First-principles data

tetragonal Al$_3$Ga$_2$In$_2$P$_7$ (I$\bar{4}$m2) by DFT (PBE) -> average volume per atom 22.7 Å^3/atom